DFT results

At the SCAN+rVV10 level, TiS2 (P42/mnm) shows an electronic density of states near the Fermi level (within about 0.2 eV) of 0.076 states/eV per atom.
According to rVV10, ZrTe2S (P2_1/m) (in the unit cell of TiTe2S) has an electronic density of states near the Fermi level (within about 0.2 eV) of 0.222 states/eV per atom.
According to HSE06, Co2AlGe2 (P-3m1) (in the unit cell of Co2AlSi2) has an electronic density of states near the Fermi level (within about 0.2 eV) of 0.221 states/eV per atom.
At the BLYP level, TaRu3 (Pm-3m) shows an electronic density of states near the Fermi level (within about 0.2 eV) of 1.214 states/eV per atom and a ⟨vF⟩ of 4.577 10⁵ m/s.
At the PBEsol+U level, LaRhBiO6 (P312) shows an electronic density of states near the Fermi level (within about 0.2 eV) of 0.508 states/eV per atom, a DOS spin polarization near EF of -67.41 % and a largest atomic spin magnetic moment of 0.599 μ_B.
At the rVV10 level, 2H-tantalum disulphide (P6_3/mmc) (biaxially strained by -1.5% in the (0001) plane) shows an electronic density of states near the Fermi level (within about 0.2 eV) of 0.789 states/eV per atom, an E_strain of 7.058 meV atom⁻¹ and an average in-plane normal stress (+ tensile, − compressive) of -3.953 GPa.
According to N12, Ba2AgPO6 (I4/m) has an electronic density of states near the Fermi level (within about 0.2 eV) of 1.125 states/eV per atom.
At the r²SCAN level, CuGeAsTe (R3m) shows an electronic density of states near the Fermi level (within about 0.2 eV) of 0.267 states/eV per atom and a ⟨vF⟩ of 4.414 10⁵ m/s.
According to HSE06, CaAlF6 (Fm-3m) (-0.75% uniaxial strain along [111]) (remark: doubtful: the cells may be in different spin or electronic states, so their differences needn't come from the stated change) has an electronic density of states near the Fermi level (within about 0.2 eV) of 0.720 states/eV per atom, an E_strain of -4.182 meV atom⁻¹ and a uniaxial tensile stress (negative in compression) of -0.220 GPa.
At the AM05 level, tungsten hemiboride (W2B) (I4/mcm) shows an electronic density of states near the Fermi level (within about 0.2 eV) of 0.577 states/eV per atom.
According to PBEsol, Sc3RuAg2 (P4/mmm) has an electronic density of states near the Fermi level (within about 0.2 eV) of 0.702 states/eV per atom, a G_VRH of 42.46 GPa, an E_VRH of 112.5 GPa, an elastic modulus C11 of 165.5 GPa, an elastic modulus C12 of 82.04 GPa and an elastic modulus C13 of 84.59 GPa.
According to r²SCAN, NiPtCu8 (P4/m) (remark: doubtful) has an electronic density of states near the Fermi level (within about 0.2 eV) of 0.430 states/eV per atom.
At the r²SCAN level, AlPdAu6 (I4/mmm) (in the unit cell of MgPdAu6) shows an electronic density of states near the Fermi level (within about 0.2 eV) of 0.280 states/eV per atom.
According to mBEEF, Ti2Ta2Ru (I4/mmm) (in the unit cell of Ti2Mo2Ru) has an electronic density of states near the Fermi level (within about 0.2 eV) of 0.982 states/eV per atom.
At the optB88-vdW level, TiWCoCu (Pmmm) (uniaxial [001] strain of +1%) shows an electronic density of states near the Fermi level (within about 0.2 eV) of 0.921 states/eV per atom and a ⟨vF⟩ of 3.687 10⁵ m/s.
According to MS1, TaNbCN (P6_3mc) has an electronic density of states near the Fermi level (within about 0.2 eV) of 0.282 states/eV per atom.
According to HSE06, ScMoV4 (F-43m) (in the unit cell of ScMoCr4) has an electronic density of states near the Fermi level (within about 0.2 eV) of 1.395 states/eV per atom.
According to r²SCAN, Ta3Nb3Ir2 (Pmm2) has an electronic density of states near the Fermi level (within about 0.2 eV) of 0.459 states/eV per atom.
According to PBEsol, Sc2AgIn (Fm-3m) has an electronic density of states near the Fermi level (within about 0.2 eV) of 0.969 states/eV per atom and a ⟨vF⟩ of 2.318 10⁵ m/s.
According to r2SCAN+SOC, ScZrIn (I4mm) has an electronic density of states near the Fermi level (within about 0.2 eV) of 0.657 states/eV per atom and a ⟨vF⟩ of 3.531 10⁵ m/s.
At the HSE06 level, LuCoIn5 (P4/mmm) shows an electronic density of states near the Fermi level (within about 0.2 eV) of 0.309 states/eV per atom, a G_VRH of 37.30 GPa, an E_VRH of 96.35 GPa, an elastic modulus C11 of 135.6 GPa, an elastic modulus C12 of 43.00 GPa and an elastic modulus C13 of 52.14 GPa.
According to r²SCAN, HfTiGe4 (Amm2) (biaxially strained by -2.4% in the (001) plane) has an electronic density of states near the Fermi level (within about 0.2 eV) of 0.307 states/eV per atom, an E_strain of 16.94 meV atom⁻¹ and an average in-plane normal stress (+ tensile, − compressive) of -6.972 GPa.
At the r²SCAN level, NbMoCuAl5 (Pmm2) shows an electronic density of states near the Fermi level (within about 0.2 eV) of 0.302 states/eV per atom.
According to vdW-DF2, Pd2PtSn (P4/mmm) (biaxially strained by -3% in the (001) plane) (remark: doubtful: the average over energy may be far from the value at the Fermi level itself, and can even change the other way) has an electronic density of states near the Fermi level (within about 0.2 eV) of 0.254 states/eV per atom.